m-ZrO₂ (1̄11) slab in vacuum (P21/c, 6 cation layers), with 2 H2O taken up on each face, doped with 1 Ge for Zr per 44 Å² cell, dopants in the outermost cation layer
functional: r²SCAN on r²SCAN+rVV10 geometries
remark: not checked against measurements; sensitive to the arrangement of H
dopant-induced shift in the vacuum-level step ΔE_vac (dopant side minus far side): -0.42 eV

m-Hf₀.₅Zr₀.₅O₂ (1̄11) slab in vacuum (P21/c, 6 cation layers), Hf and Zr in alternate planes, with 2 H2O taken up on each face, doped with 1 Si for Hf per 44 Å² cell, dopants in the middle layers
functional: r²SCAN on r²SCAN+rVV10 geometries
remark: not checked against measurements; sensitive to the arrangement of H; its sign can depend on which middle layer the dopants took
change with doping in E_vac(high) − E_vac(low), with high and low denoting the faces as ranked before doping: -0.48 eV

free-standing (111) slab of polar orthorhombic (Pca21) Hf₀.₅Zr₀.₅O₂ with 6 cation layers, polar axis c, Hf and Zr in alternate planes, with 1 × (OH⁻ added on the positive face and H⁺ added on the negative face), doped with 1 La for Hf and 1 interstitial H per 45 Å² cell, dopants in the middle layers
functional: LDA on r²SCAN+rVV10 geometries
remark: not checked against measurements; sensitive to the arrangement of H; its sign can depend on which middle layer the dopants took
change in E_vac(positive polar face) − E_vac(negative polar face) due to doping: -0.18 eV

a free-standing (-111) film of 6 cation layers cut from monoclinic (P21/c) HfO2, bare, doped with 2 La for Hf and 1 O vacancy per 44 Å² cell, dopants in the second cation layer
functional: r²SCAN on r²SCAN+rVV10 geometries
remark: not checked against measurements; includes a move of the O vacancy to the surface
dopant-induced shift in the vacuum-level step ΔE_vac (dopant side minus far side): 0.01 eV